According to DFT (r2SCAN), an O atom (bonded to 2 Ga and 1 Zn; 3.84 Å from the defect) at interstitial H (charge +1; as a hydroxyl; nearest metals Ga at 2.4 Å, Ga at 2.4 Å, Ga at 2.8 Å, Zn at 2.9 Å and Ga at 3.0 Å) in amorphous oxide of Ga and Zn in the atomic ratio 5:1 (remark: such values missed their lab check; a learned potential made the glass) has a NQCC C_Q for ¹⁷O of 5.31 MHz and an EFG tensor asymmetry of 0.21.

At the hybrid DFT (HSE06) level, As_O in monoclinic HfO₂ (on the 4e site with 3 Hf + 1 O neighbours at a mean 2.19 Å, with the pure elements as reservoirs) (remark: not checked against measurements) shows an E_f(q = +3, E_F = E_VBM) of 0.23 eV.

At the HSE06 (partly with r2SCAN force constants) + T-matrix and Boltzmann transport level, Cr_Ga in GaP (charge -1, 4 unpaired electrons, no free-carrier scattering, 1e20 defects/cm³) (remark: the same calculation in r2SCAN missed its lab check on dopants that give free carriers; the defect's scattering is probably a little low; leaves out scattering by the defect's spin or reorientation; rough, as its electronic state depends on the k-points) shows a mode-averaged phonon-defect scattering rate at 0.5 THz with only the interatomic force constants (IFCs) perturbed of 0.20 ns⁻¹, a mode-averaged phonon-defect scattering rate at 1 THz with only the interatomic force constants (IFCs) perturbed of 5.6 ns⁻¹, a mode-averaged phonon-defect scattering rate at 1.5 THz with only the interatomic force constants (IFCs) perturbed of 96 ns⁻¹, a mode-averaged phonon-defect scattering rate at 2 THz with only the interatomic force constants (IFCs) perturbed of 120 ns⁻¹ and a mode-averaged phonon-defect scattering rate at 3 THz with only the interatomic force constants (IFCs) perturbed of 69 ns⁻¹.

According to one-shot HSE06 on r2SCAN+rVV10 orbitals and geometries, a free-standing (001) film of 6 cation layers cut from monoclinic (P21/c) ZrO2 (2×1 cell, bare, doped with 2 Ga for Zr and 1 O vacancy per 54 Å² cell, dopants in the middle layers) (remark: not checked against measurements; the doped film is only metastable; the k-mesh can miss a band edge) has an ionization energy of the surface with the higher vacuum level of 8.84 eV, an E_vac − E_VBM at the surface with the lower E_vac of 8.77 eV, a higher-vacuum-level-side electron affinity of 3.46 eV, a χ (surface with lower E_vac) of 3.40 eV and a theoretical energy band gap (counting any surface states) of 5.37 eV.

According to LAK + defect scattering theory, V_Li-Cᵢ in LiAl (Fd-3m, No. 227) (remark: not checked against measurements; only metastable, as the same atoms are lower as a pair; another form has nearly the same energy) has a specific residual resistivity (dilute limit) of 297 μΩ cm per at.%.

At the DFT (r2SCAN) level, BaF2 (Fm-3m) (fluorite-type structure, in shear on (001) along [100], other stresses relaxed) shows a deformation energy (21% strain in shear) of 72.2 meV per atom, a deformation energy (24.5% strain in shear) of 98.6 meV per atom and a deformation energy (28% strain in shear) of 129.1 meV per atom.

According to r2SCAN+rVV10, polar orthorhombic (Pca21) Hf0.5Zr0.5O2 with Al on 3.12% of the cation sites, Gd on 3.12% of the cation sites and compensating vacancies on 1.56% of the O sites (stress-free, one quasi-random Hf15Zr15AlGdO63 cell, uniform polarization reversal through the tetragonal structure) (remark: this method missed its lab check; real films switch at far lower fields) has an intrinsic coercive field from the maximum slope of the switching path, forward of 9.5 MV/cm and an intrinsic coercive field from the maximum slope of the switching path, backward of 8.6 MV/cm.

According to ωB97X-D3(BJ), the gas-phase ligand exchange TaH3Cp2 + SiH3N(CH3)2 → TaH2(N(CH3)2)Cp2 + SiH4 has a reaction entropy ΔS_r (298 K, 1 bar) of -31.6 J/(mol K) and a change in zero-point energy on reaction of -3.8 kJ/mol.

At the DFT (r2SCAN) level, an O atom (bonded to 1 In, 1 Ga and 1 Zn; 3.04 Å from the defect) at an O vacancy holding one H (charge -1; as H on metal; the missing O was bonded to 2 In, 1 Ga and 1 Zn; nearest metals In at 1.7 Å, Ga at 2.0 Å, In at 2.4 Å, Zn at 2.7 Å and Zn at 3.4 Å) in low-density a-InGaZnO₄ model with ρ = 4.75 g·cm⁻³ (remark: such values missed their lab check; a learned potential made the glass; it may ionize in a larger cell; metals trap two of the electrons, and in HSE06 such forms are almost never as stable as charge +1) shows a NQCC C_Q for ¹⁷O of 5.78 MHz and an EFG tensor asymmetry of 0.22.

At the DFT (PBEsol) level, an added C atom in PtAl2 (Fm-3m) (having taken the site of one Pt, which it pushed off) (remark: not checked against measurements; a lower pair with a displaced host atom isn't counted) shows a relative formation energy of C (most stable site = 0) under extreme Pt-rich conditions, at which a native defect forms at no energy cost of 0.03 eV, a relative formation energy of C (most stable site = 0) under extreme Al-rich conditions, at which a native defect forms at no energy cost of 1.23 eV and a formation energy relative to the most stable C site, at the midpoint of the chemical potential range of 0.63 eV.

At the DFT (r2SCAN) level, Liᵢ-N_O in alpha-quartz SiO₂ (P3₂21, No. 154) (net spin 1 μB at charge +1 and 0 μB at charge 0) (remark: such values missed their lab check) shows a PL band width W(0 K) for electron capture by the +1 state of 0.70 eV.

According to LAK on r2SCAN geometries, a Zn atom (neighbours O at 1.98, 1.98 and 2.00 Å; H at 1.62 Å; nearest metal Zn at 2.71 Å; 1.62 Å from the defect) at an O vacancy with one H 2.9 Å away (charge 0; as H on metal; the missing O was bonded to 3 In; the metals nearest to the vacant site are In at 2.1 Å, In at 2.5 Å, In at 2.6 Å, Ga at 2.7 Å and Ga at 3.1 Å) in amorphous In-Ga-Zn oxide (In:Ga:Zn = 2:1:3) (remark: a learned potential made the glass; the structure isn't a minimum in HSE06; it may ionize in a larger cell; this form is never the stable one in HSE06) has an integrated s spin density within the atom's PAW sphere of 0.002 electrons, an atomic p spin population (PAW sphere) of 0.005 electrons and a l = 2 spin population in the atom's PAW augmentation sphere of 0.001 electrons.

According to B3LYP-D4/C-PCM, the first intermediate in the aqueous oxidation of the Ge-Si bond of Ge(SiH3)3-SiH3 (a cluster model of SiGe) by H2O2 with NH3 (3 further explicit waters, etchant at 1 mol/L, its parts already together, multistep oxidation; at this point: with the bond whole) has an internuclear distance of the scissile Ge–Si bond to the leaving group of 2.409 Å.

At the DFT (r2SCAN) level, grain-boundary diffusion of Re along the Σ11 (113)[1-10] symmetric tilt boundary of fcc Rh (remark: this method missed its lab check) shows an energy of substitutional Re relative to the lowest-energy Re configuration there of 0.00 eV and a ΔE(Re_Rh–V_Rh) vs. the lowest-energy Re configuration there of 1.51 eV.

At the DFT (r2SCAN) level, interstitial Br in AuAl2 (Fm-3m) (most stable site, Br next to 4 Al and 1 Au, host Au displaced off the lattice sites) shows a nearest Br–Al separation of 2.64 Å, a nearest Br–Au separation of 3.20 Å and a distance from Br to the nearest ideal Au lattice site (vacant) of 0.76 Å.

At the PBEsol on HSE06 geometries level, an In vacancy with added 3 H (charge +2; 3.5 Å into the amorphous In2O3 from the interface; nearest its centre are H at 1.0 Å, O at 1.5 Å and H at 1.6 Å) in a stack of amorphous HfO2 on amorphous In2O3 (remark: atoms' shifts narrowly missed their lab check; one small model of the interface; includes a wider rearrangement of the stack) shows an initial-state O 1s XPS shift produced by the defect at a single atomic site 4.8 Å from its center of 0.03 eV and an initial-state In 3d XPS shift produced by the defect at a single atomic site 5.0 Å from its center of 0.10 eV.

At the hybrid DFT (HSE06) level, substitutional Hf on the Se site in freestanding 2H-MoSe₂ monolayer shows a charge state with the lowest formation energy at midgap E_F of 0.00 e, a most positive stable charge state of 1 e and a lowest stable charge state of 0.00 e.

At the G0W0@ωB97X-D3(BJ)//ωB97X-D3(BJ) level, gaseous Cu(acac)(C2H4) (name: (acetylacetonato)(ethylene)copper) (remark: not checked against measurements) shows an IE of occupied level 7, numbered from the top with degenerate levels merged of 10.5 eV, an IE of occupied level 8, numbered from the top with degenerate levels merged of 11.9 eV, an IE of occupied level 9, numbered from the top with degenerate levels merged of 12.1 eV, an IE of occupied level 10, numbered from the top with degenerate levels merged of 12.8 eV, an IE of occupied level 11, numbered from the top with degenerate levels merged of 13.5 eV and an IE of occupied level 12, numbered from the top with degenerate levels merged of 14.1 eV.

According to r2SCAN ΔSCF, Sn_Si-Pt_Si in Si (charge 0, atom: Sn with 3 Si at 2.56 Å and 1 Pt at 2.58 Å, part of the defect) (remark: such values missed their lab check, which had only other elements; the ground state's spin is unsure; one k-point can split like atoms by about 0.3 eV) has a Sn 3d binding energy minus that of tin substituting for silicon in charge state 0 of 0.23 eV, an initial-state contribution to the Sn 3d core-level shift relative to substitutional Sn on the Si site in charge state 0 of 0.27 eV and a final-state screening term in ΔE_B(Sn 3d) relative to Sn_Si(q = 0) of -0.04 eV.

According to r2SCAN+rVV10 with HSE06 band edges, B_Te in α-Bi₂Te₃ (on the 6c site with 3 Bi + 2 Te neighbours at a mean 3.36 Å, in the growth that favours it most, with chemical potentials relative to the elements of 0 eV for B and -0.45 eV for Te) (remark: an unsure finite-size correction; not checked against measurements) has an E_f(q = +5, E_F = E_VBM) of 1.81 eV.

At the DFT (r2SCAN) level, an O atom (bonded to 2 In and 1 Ga; 3.52 Å from the defect) at an O vacancy holding one H (charge +1; as H on metal; the missing O was bonded to 4 In; nearest metals In at 2.1 Å, In at 2.1 Å, In at 2.4 Å, In at 2.5 Å and Ga at 3.4 Å) in amorphous oxide of In and Ga in the atomic ratio 2:1 (remark: such values missed their lab check; a learned potential made the glass; the sign means little, as η is near 1) shows a NQCC C_Q for ¹⁷O of 3.21 MHz and an EFG tensor asymmetry of 0.94.

At the DFT (r2SCAN) level, decohesion between adjacent (11-20) planes in IrAl₃ (P6₃/mmc, No. 194) (Na3As-type structure, cut between atomic planes 2.13 Å apart, with Ir and Al outermost on both sides) shows a rigid decohesion energy at an opening of 0.15 Å of 0.116 J m⁻², a rigid decohesion energy at an opening of 0.3 Å of 0.394 J m⁻², a rigid decohesion energy at an opening of 0.45 Å of 0.749 J m⁻², a rigid decohesion energy at an opening of 0.54 Å of 0.975 J m⁻², a rigid decohesion energy at an opening of 0.6 Å of 1.126 J m⁻² and a rigid decohesion energy at an opening of 0.8 Å of 1.609 J m⁻².

At the TASK on r2SCAN geometries level, Si-site-doped SiGe (F-43m) with 7.3×10²⁰ Be atoms per cm³ (3.12% of that sublattice) (ordered alloy, periodic array of neutral dopants, at the undoped r2SCAN lattice, no spin-orbit coupling) (remark: not checked against measurements) shows a host-core-aligned shift of the valence band maximum (VBM) with doping of 0.196 eV, an unfolded weight at the valence band edge E_v of 95 %, a Be share of the VB edge of 2.5 %, a change in CBM energy due to doping, with the host atom cores as reference of 0.102 eV, a spectral weight P_Km(k) of the conduction band edge state of 99 % and a Be character at the bottom of the conduction band of 0.3 %.

At the RPBE//rev-vdW-DF2 level, the reaction CCHCH2O* + O* → CCHCHO* + OH* on Pt(111) shows an E_act vs. separately adsorbed reactants of 1.17 eV.